According to MACE-MPA-0+D3(BJ) (machine-learned potential), a neutral K vacancy in KLa2TaO6 in C2/m (40-atom cell, from the pure elements) has a formation energy of 2.2 eV. At the PBEsol level, a (10-10)-oriented Hf<sub>2</sub>Mn<sub>3</sub>Ge surface in P6<sub>3</sub>/mmc (12.8 Å slab) shows a work function of 4.1 eV. At the HSE06 level, a neutral Sr<sub>i</sub> center in ordered CsSrAs<sub>0.5</sub>Sb<sub>0.5</sub> in P4mm (supercell size: 24 atoms, reference: pure elements) (remark: doubtful: it includes the strain energy of another functional's geometry) shows a formation energy of 1.6 eV. At the PBEsol level, a (110)-oriented AuInSb surface in F-43m (7.1 Å slab) (remark: doubtful) shows a density of states within about 0.2 eV of the Fermi level of 0.436 states/eV per atom.